Computed values

- rhombohedral ordered Cd0.2Hg0.4Zn0.4Se (R3m), (11-20) face, film thickness 4.2 Å: r2SCAN meta-GGA theoretical band gap 2.0 eV
- hexagonal Ir3Ti4 (P63/m), (10-10) face, film thickness 12.9 Å: r2SCAN meta-GGA surface energy σ 2.4 J/m2
- monoclinic Sn2Ga2Y3 (C2/m): r2SCAN meta-GGA V/N 25 Å3/atom
- orthorhombic PbO2 (Pnnm), (010) face, film thickness 12.5 Å: SCAN+rVV10 theoretical minimum direct band gap 0.513 eV